Calculated properties

a-Al–Si–O–N (21.7 at.% Al, 17.7 at.% Si, 46.1 at.% O and 14.6 at.% N) by HSE06 (remark: a learned potential made the glass) => calculated bandgap with tail states 4.533 eV
amorphous C58Si32B10 at 2.629 g/cm³ by r2SCAN+rVV10 (remark: a learned potential made the glass) => phonon heat capacity Cv(500 K) in the harmonic approximation 1.11 kJ/(kg K), phonon heat capacity Cv(600 K) in the harmonic approximation 1.20 kJ/(kg K)
amorphous Sb20Ge14Se50Te16 by r2SCAN+rVV10 (remark: a learned potential made the glass) => phonon heat capacity Cv(500 K) in the harmonic approximation 0.260 kJ/(kg K), phonon heat capacity Cv(600 K) in the harmonic approximation 0.261 kJ/(kg K)
a-Ta–Si–Al–La–O (16.9 at.% Ta, 9.4 at.% Si, 2.5 at.% Al, 2.5 at.% La and 68.7 at.% O) by r2SCAN+rVV10 (remark: a learned potential made the glass; this method failed its lab check; its conductivities tend to be low) => Allen-Feldman thermal conductivity at 100 K 0.328 W/m-K, Allen-Feldman thermal conductivity at 150 K 0.433 W/m-K, Allen-Feldman thermal conductivity at 200 K 0.508 W/m-K, Allen-Feldman thermal conductivity at 250 K 0.563 W/m-K, Allen-Feldman thermal conductivity at 400 K 0.665 W/m-K, Allen-Feldman thermal conductivity at 500 K 0.702 W/m-K
amorphous Al78B22 oxide by r2SCAN (remark: a learned potential made the glass) => zero-frequency dielectric constant 7.178
a-Ti–Zn–O (23.4 at.% Ti, 14.9 at.% Zn and 61.7 at.% O) by r2SCAN+rVV10 (remark: a learned potential made the glass) => gravimetric density 4.517 g/cm^3, modulus of elasticity 111.441 GPa, average number of nearest neighbors per cation 5.212, average bond distance 1.960 Å, formation energy -2.794 eV atom⁻¹
ZrAuNiSi metallic glass (atomic ratio Zr:Au:Ni:Si = 65:13:12:10) by r2SCAN (remark: a learned potential made the glass; not converged) => Seebeck coefficient α (T = 300 K) 4.7 uV/K
a-Al2O3, fluorine interstitial (F_i), site-averaged by HSE06 (remark: this method failed its lab check; a learned potential made the glass) => (0/-) charge transition level above the VBM 0.90 eV, (0/-) charge transition level below the CBM 4.57 eV
a-AsTeSe (atomic ratio As:Te:Se = 25:49:26) by r2SCAN+rVV10 (remark: a learned potential made the glass) => phonon heat capacity Cv(500 K) in the harmonic approximation 0.242 kJ/(kg K), phonon heat capacity Cv(600 K) in the harmonic approximation 0.243 kJ/(kg K)
a-Bi–Pb–O (29.1 at.% Bi, 13.7 at.% Pb and 57.3 at.% O) by r2SCAN+rVV10 (remark: a learned potential made the glass; the cells have voids) => ε∞ 5.00, zero-frequency dielectric constant 26.0
a-Si–B–Ba–O–N (20.4 at.% Si, 11.6 at.% B, 8 at.% Ba, 47.4 at.% O and 12.6 at.% N) by r2SCAN with HSE06's shift (remark: a learned potential made the glass) => calculated Tauc gap 5.159 eV, RI at 633 nm 1.650
amorphous Ba40Hf30Zr30 oxide by r2SCAN+rVV10 (remark: a learned potential made the glass; this method failed its lab check; its conductivities tend to be low) => diffuson thermal conductivity (Allen-Feldman) at room temperature 0.587 W/m-K, thermal diffusivity D at room temperature 0.286 mm²/s
amorphous Sn52In48 oxide by r2SCAN+rVV10 (remark: a learned potential made the glass; this method failed its lab check; its conductivities tend to be low) => Allen-Feldman thermal conductivity at 600 K 0.910 W/m-K
NiB metallic glass (atomic ratio Ni:B = 64:36) by r2SCAN (remark: a learned potential made the glass; not converged) => Seebeck coefficient α (T = 300 K) 3.5 uV/K
amorphous W80N20 by r2SCAN (remark: a learned potential made the glass; this method failed its lab check) => thermal conductivity at 100 K 1.92 W/m-K, thermal conductivity at 150 K 2.68 W/m-K, thermal conductivity at 200 K 3.40 W/m-K, thermal conductivity at 250 K 4.11 W/m-K, thermal conductivity at 400 K 6.31 W/m-K, thermal conductivity at 500 K 7.83 W/m-K
a-GeTeSe (atomic ratio Ge:Te:Se = 36:32:32) by r2SCAN+rVV10 (remark: a learned potential made the glass; its conductivities tend to be high) => Cahill-Pohl lower limit to the thermal conductivity at room temperature 0.26 W/m-K, Cahill–Pohl κ_min in the high-temperature limit 0.26 W/m-K, longitudinal elastic wave speed 2.26 km s⁻¹, transverse sound velocity 1.24 km s⁻¹
amorphous Ge49Se51 by r2SCAN with HSE06's shift (remark: a learned potential made the glass) => RI at 1550 nm 3.474
a-Zr–Hf–Ta–O (14.2 at.% Zr, 12 at.% Hf, 6.1 at.% Ta and 67.7 at.% O) by r2SCAN+rVV10 (remark: a learned potential made the glass) => ε∞ 4.56, zero-frequency dielectric constant 22.3
a-GeAsTeSe (atomic ratio Ge:As:Te:Se = 50:14:26:10) by r2SCAN with HSE06's shift (remark: a learned potential made the glass) => RI at 1550 nm 4.623
a-GeSiAsSe (atomic ratio Ge:Si:As:Se = 20:12:5:63) by r2SCAN (remark: a learned potential made the glass) => zero-frequency dielectric constant 8.644
a-In–Sn–Ge–O (19 at.% In, 13.1 at.% Sn, 4.4 at.% Ge and 63.5 at.% O) by r2SCAN+rVV10 (remark: a learned potential made the glass; this method failed its lab check; its conductivities tend to be low) => diffuson thermal conductivity (Allen-Feldman) at room temperature 0.764 W/m-K, thermal diffusivity D at room temperature 0.311 mm²/s
a-Si–Al–O (22.7 at.% Si, 12.8 at.% Al and 64.5 at.% O) by r2SCAN+rVV10 (remark: a learned potential made the glass) => ε∞ 2.29, zero-frequency dielectric constant 4.97
amorphous Si75Ta16Ti9 oxynitride with 39% N by r2SCAN (remark: a learned potential made the glass) => calculated bandgap with tail states 2.297 eV
a-Si–Zr–O–N (29.1 at.% Si, 6 at.% Zr, 54.5 at.% O and 10.4 at.% N) by r2SCAN+rVV10 (remark: a learned potential made the glass) => phonon heat capacity Cv(500 K) in the harmonic approximation 0.834 kJ/(kg K), phonon heat capacity Cv(600 K) in the harmonic approximation 0.887 kJ/(kg K)